Simulation summary

α-cristobalite SiO<sub>2</sub>(101) surface with 4.9 single silanol groups per nm², band of the B-O stretch of O bonded to B and Si (one mode per cell) at the reacting site after the step O-H* + BCl3 → O-BCl2* + HCl, 1.6 nm² cell by rev-vdW-DF2 (remark: not checked against measurements; the product may have lower forms) => infrared intensity per cell for polarization perpendicular to the surface 380 km/mol